YNi2Ga2 (I4/mmm)
functional: r²SCAN+rVV10
density: 7.20 g/cm³
energy above competing phases: 41 meV/atom
cohesive energy: 4.63 eV/atom
states at Fermi level: 0.54 per eV per atom